## Si2CGe in P3m1
r2SCAN meta-GGA results
density of states within about 0.4 eV of the Fermi level: 0.129 states/eV per atom

## Ag2Au3In5 in Pm
r2SCAN meta-GGA results
mean distance from Ag to its 10 nearest neighbours: 2.960 Å
mean distance from Au to its 10 nearest neighbours: 2.997 Å